compound & space group & system & functional & workfunction [eV] \\
\hline
intermetallic Mg₂Y₂Cu (100) & #72 & film 6.4 angstroms in thickness & DFT-PBEsol & 2.89 \\
intermetallic PdAuAgIn (100) & #119 & film 10.4 angstroms in thickness & rVV10 & 4.66 \\
La₅Se₄S (110) & #139 & film 12.0 angstroms in thickness & DFT (LDA) & 2.78 \\
MgRhSi₂ (magnesium rhodium silicide) & #63 & (010)-oriented surface, film 8.9 angstroms in thickness & DFT (LDA) & 3.82 \\
intermetallic RuIr₃ (111) & #221 & film 8.8 angstroms in thickness & r²SCAN+SOC & 5.42 \\
Heusler SnPd₂Ti (110) & - & film 9.0 angstroms in thickness & DFT-r2SCAN & 4.41 \\
intermetallic Sr₂Sn₂Bi (110) & #65 & film 8.7 angstroms in thickness & DFT-HSE06 & 3.32 \\
intermetallic Y₃Pd₃Ag₂ (10-11) & #193 & film 6.6 angstroms in thickness & DFT-PBEsol & 3.36 \\
BaPdGe₂ (barium palladium germanide) & #166 & (11-20)-oriented surface, film 6.4 angstroms in thickness & DFT-PBEsol & 3.40 \\
intermetallic SrCaGa₂ & - & slab cut parallel to the (010) plane, approximately 8 Å thick, indexed in the ordered unit cell, with Ba on the outermost Ca sites & DFT-PBEsol & 2.46 \\
Sc₃GeTe₂ (010) & #15 & film 6.0 angstroms in thickness & DFT-PBEsol & 3.72 \\
NaCl-type ruthenium monohydride (110) & - & film 5.6 angstroms in thickness & DFT-PBEsol & 4.53 \\